Calculated properties

Within hybrid DFT (HSE06), the monoclinic PtPd$_{3}$Ge$_{2}$(001) surface (C2/c) (film 3.8 angstroms in thickness) (remark: doubtful: it includes the strain energy of another functional's geometry) is found to have a surface energy γ of 1.23 J/m^2.

Within DFT (LDA), the tetragonal CuRhTi$_{6}$(100) surface (I4/mmm) (film 8.5 angstroms in thickness) (remark: doubtful: it includes the strain energy of another functional's geometry) is found to have a surface energy γ of 2.27 J/m^2.

the tetragonal InZn$_{2}$Sc$_{3}$(101) surface (P4/mmm) (film 9.5 angstroms in thickness) was studied in PET-OMat-S (machine-learned potential), where its surface energy γ equals 1.24 J/m^2.

the orthorhombic CuTiB(001) surface (Cmcm) (film 7.5 angstroms in thickness) was studied in MS1 (remark: doubtful: it includes the strain energy of another functional's geometry), where its surface energy γ equals 2.90 J/m^2.